DFT results

With hybrid DFT (HSE06), we obtain for Ag2HgGeTe3S in P1 (remark: doubtful: it includes the strain energy of another functional's geometry) an excess enthalpy over a mechanical mixture of I-4 Ag2HgGeTe4 and I-4 Ag2HgGeS4 of 17.12 meV atom⁻¹.